## AuMoV2 (P4/mmm)
PET-MAD-S 1.6 (machine-learned potential) results
bulk modulus B: 177 GPa